Simulation summary

We ran r2SCAN meta-GGA on an O atom (bonded to 1 In and 3 Zn; 3.74 Å from the defect) at an O vacancy (charge +2; the missing O was bonded to 4 Zn; nearest metals Zn at 1.9 Å, Zn at 1.9 Å, Zn at 2.1 Å, Zn at 2.3 Å and Zn at 3.4 Å) in amorphous oxide of In and Zn in the atomic ratio 1:5 (remark: not checked against measurements; a learned potential made the glass; includes a lasting rearrangement of the glass; without the cell's charged background, about 0.2 eV higher per unit of positive charge; with the core hole its sign may differ) and found that its initial-state O 1s binding-energy shift (relative to its element's mean in the defect-free film) is -0.08 eV and its initial-state O 1s binding-energy shift (relative to the same atom without the defect) is -0.10 eV. When an O atom (bonded to 1 In, 1 Ga and 2 Zn; to 1 Ga and 2 Zn without the defect; 2.96 Å from the defect) at an O vacancy holding two H (charge +2; as one H on metal and a hydroxyl; the missing O was bonded to 1 In, 1 Ga and 1 Zn; nearest metals Ga at 1.7 Å, In at 2.3 Å, Zn at 2.4 Å, In at 3.3 Å and Zn at 3.4 Å) in a-In–Ga–Zn–O with cation ratio In:Ga:Zn = 2:1:2 is calculated with r2SCAN meta-GGA (remark: not checked against measurements; a learned potential made the glass; without the cell's charged background, about 0.2 eV higher per unit of positive charge; with the core hole its sign may differ), the initial-state O 1s binding-energy shift (relative to its element's mean in the defect-free film) is 0.22 eV and the initial-state O 1s binding-energy shift (relative to the same atom without the defect) is 0.29 eV.